Al6P3As2Sb [No. 156] / PBE / calculated minimum direct energy gap: 0.415 eV
chalcopyrite CuGaSe2, +1% uniaxial deformation along [110], cell otherwise fixed / HSEsol / calculated minimum direct energy gap: 1.214 eV [experiment: unstrained CuGaSe2 (chalcopyrite, I-42d): band gap 1.7 eV]